DFT results

DFT-PBEsol run on intermetallic Zr5Al2Sn (space group Fmmm), neutral Sn antisite on the Zr site (14-fold site), 32-atom cell, from the pure elements finished: formation energy = 0.02 eV
DFT-PBEsol run on intermetallic ZrFeCo2 (space group C2/m), neutral Co antisite on the Fe site (site 1 of 2), 36-atom cell, from the pure elements (remark: doubtful: it relaxed to a cell whose proportions differ from the given one's by over 8%) finished: formation energy = 0.02 eV
DFT-PBEsol run on silver indium tin antimonide (Ag10In3SnSb2) (space group Pm), neutral In antisite on the Ag site (site 3 of 10), 32-atom cell, from the pure elements finished: formation energy = 0.35 eV
DFT (r2SCAN) run on zirconium ruthenium germanide (Zr2RuGe2) (space group P4/mbm), neutral Zr antisite on the Ru site, 30-atom cell, from the pure elements finished: formation energy = 1.78 eV
vdW-DF2 run on Sn2Ge3SiN8 (space group R3m), neutral interstitial H, 28-atom cell, from the pure elements (remark: doubtful: it includes the strain energy of another functional's geometry) finished: formation energy = 1.85 eV
MS-PBEl run on V6RuPd (space group Pm-3), neutral Pd vacancy, 32-atom cell, from the pure elements (remark: doubtful: it includes the strain energy of another functional's geometry) finished: formation energy = 4.41 eV
MACE-MPA-0+D3(BJ) (machine-learned potential) run on In3Ga5TeSe7 (space group P3m1), neutral In monovacancy (site 3 of 3), 48-atom cell, from the pure elements finished: formation energy = 1.91 eV
PET-OMat-S+D3(BJ) (machine-learned potential) run on WCl3Br (space group Immm), neutral Cl-on-Br antisite, 30-atom cell, from the pure elements finished: formation energy = -0.40 eV
optPBE-vdW run on GaAl6P4As3 (space group Imm2), neutral As antisite on the Al site (next to 1 As and 3 P), 28-atom cell, from the pure elements (remark: doubtful: it includes the strain energy of another functional's geometry) finished: formation energy = 2.83 eV
revTPSS run on lead cadmium sulfide (Pb3CdS4) (space group Imm2), neutral S monovacancy (next to 2 Cd and 3 Pb), 24-atom cell, from the pure elements (remark: doubtful: it includes the strain energy of another functional's geometry) finished: formation energy = 2.35 eV
DFT (r2SCAN) run on Sn3Si3N8 (space group C2), neutral N monovacancy (site 3 of 4), 28-atom cell, from the pure elements finished: formation energy = 3.21 eV
DFT-PBEsol run on Zr5Sb3Se (space group P63/mcm), neutral Zr monovacancy (5-fold site), 36-atom cell, from the pure elements finished: formation energy = 1.36 eV
DFT-PBEsol run on CsKSe5 (space group Cm), neutral Cs vacancy, 28-atom cell, from the pure elements finished: formation energy = 2.78 eV
DFT-PBEsol run on RbKBrI (space group P4/mmm), neutral I monovacancy, 32-atom cell, from the pure elements finished: formation energy = 3.62 eV
r2SCAN+D3(BJ) run on Hf3ZrS5Te3 (space group Pm), neutral Te vacancy (next to 1 Hf and 2 Zr), 24-atom cell, from the pure elements finished: formation energy = 2.88 eV
DFT-PBEsol run on platinum palladium boride (Pt2Pd4B) (space group Fddd), neutral Pt monovacancy, 28-atom cell, from the pure elements finished: formation energy = 1.46 eV
AM05 run on PtGeTe (space group Pca21), neutral Te-on-Ge antisite, 24-atom cell, from the pure elements (remark: doubtful: it includes the strain energy of another functional's geometry) finished: formation energy = 1.15 eV
DFT (LDA) run on Cs2NaNbOF5 (space group I4mm), neutral F monovacancy (next to 1 Na and 1 Nb), 30-atom cell, from the pure elements (remark: doubtful: it includes the strain energy of another functional's geometry) finished: formation energy = 7.02 eV
N12 run on Hf2Fe2Zn (space group P4/mbm), neutral Zn vacancy, 30-atom cell, from the pure elements (remark: doubtful: it includes the strain energy of another functional's geometry) finished: formation energy = 3.14 eV
r2SCAN+D3(BJ)-ATM run on In3GaSe3S, neutral Se antisite on the S site in a sheet, 32-atom cell, from the pure elements (remark: doubtful: it includes the strain energy of another functional's geometry) finished: formation energy = 0.17 eV
hybrid DFT (HSE06) run on intermetallic Pd6CuBi (space group P4/mmm), neutral Cu antisite on the Pd site (next to 2 Bi, 2 Cu and 8 Pd), 32-atom cell, from the pure elements (remark: doubtful: it includes the strain energy of another functional's geometry) finished: formation energy = -0.01 eV
rev-vdW-DF2 run on LaIrGe2Si (space group I4mm), neutral Ir antisite on the La site, 25-atom cell, from the pure elements (remark: doubtful: it includes the strain energy of another functional's geometry) finished: formation energy = 5.26 eV
GAM run on LiAlSi2O6 (space group C222), neutral Al interstitial, 40-atom cell, from the pure elements (remark: doubtful: it includes the strain energy of another functional's geometry) finished: formation energy = 5.56 eV
DFT (r2SCAN) run on In3PAs2 (space group P21), neutral As vacancy (site 2 of 2), 24-atom cell, from the pure elements finished: formation energy = 2.74 eV